Simulation summary

LAK on r2SCAN geometries gives a Ga atom (bonded to 4 O at 1.81 to 1.87 Å) (the 3rd highest in coupling of 3 such) in amorphous Ga-Zn oxide (Ga:Zn = 2:1) (defect-free, quenched sample 5) (remark: such values missed their lab check; a learned potential made the glass) a NQCC C_Q for Ga-71 of -13.4 MHz.
r2SCAN predicts that a Ga atom (neighbours O at 1.85, 1.92, 1.92 and 2.04 Å; H at 1.71 Å; nearest metal Ga at 2.91 Å; 1.71 Å from the defect) at interstitial H (charge -1; as H on metal; nearest metals Ga at 1.7 Å, In at 1.8 Å, Ga at 2.3 Å, In at 2.8 Å and Ga at 3.6 Å) in amorphous ternary oxide containing indium and gallium in a mole ratio of 1 to 5 (remark: such values missed their lab check; a learned potential made the glass; usually not the lowest form at this charge) has a NQCC C_Q for Ga-71 of 9.4 MHz and a η_Q of 0.21.
HSE06 on r2SCAN geometries gives a Ga atom (bonded to 5 O; 2.38 Å from the defect) at interstitial H (charge -1; as a hydroxyl; nearest metals Ga at 2.4 Å, Ga at 2.4 Å, Ga at 2.5 Å, Ga at 3.0 Å and Ga at 3.2 Å) in amorphous Ga₂O₃ (a-Ga₂O₃) (remark: such values missed their lab check; a learned potential made the glass; metals trap two of the electrons) a NQCC C_Q for Ga-71 of -8.6 MHz.
r2SCAN with semicore states predicts that a Ga atom (bonded to 5 O at 1.84 to 2.00 Å) in amorphous ternary oxide containing gallium and zinc in a mole ratio of 5 to 1 (sample 8, generated by quenching, no defect introduced) (remark: such values missed their lab check; a learned potential made the glass; the sign means little, as η is near 1) has a NQCC C_Q for Ga-71 of -9.4 MHz.
HSE06 on r2SCAN geometries predicts that a Ga atom (bonded to 5 O; 3.79 Å from the defect) at interstitial H (charge +1; as a hydroxyl; nearest metals Ga at 2.5 Å, Ga at 2.6 Å, Ga at 2.6 Å, Ga at 3.1 Å and Ga at 3.2 Å) in amorphous In-Ga-Zn oxide (In:Ga:Zn = 1:4:1) (remark: such values missed their lab check; a learned potential made the glass) has a NQCC C_Q for Ga-71 of 11.4 MHz.
r2SCAN gives a Ga atom (neighbours O at 1.86, 1.86, 1.91 and 2.11 Å; H at 1.63 Å; nearest metal Zn at 2.97 Å; 1.63 Å from the defect) at an O vacancy holding one H (charge -1; as H on metal; the missing O was bonded to 1 In, 2 Ga and 1 Zn; nearest metals Ga at 1.6 Å, Ga at 1.8 Å, Zn at 2.5 Å, In at 2.8 Å and Ga at 3.3 Å) in amorphous In-Ga-Zn oxide (In:Ga:Zn = 2:3:1) (remark: such values missed their lab check; a learned potential made the glass; metals trap two of the electrons, and in HSE06 such forms are almost never as stable as charge +1) a NQCC C_Q for Ga-71 of -11.9 MHz and a η_Q of 0.49.
LAK on r2SCAN geometries gives a Ga atom (bonded to 4 O; to 5 O without the defect; 2.37 Å from the defect) at an O vacancy holding one H (charge +1; as H on metal; the missing O was bonded to 3 Ga; nearest metals Ga at 1.9 Å, Ga at 2.4 Å, Ga at 2.8 Å, Zn at 2.9 Å and Zn at 3.4 Å) in amorphous ternary oxide containing gallium and zinc in a mole ratio of 1 to 1 (remark: such values missed their lab check; a learned potential made the glass) a NQCC C_Q for Ga-71 of 41.1 MHz.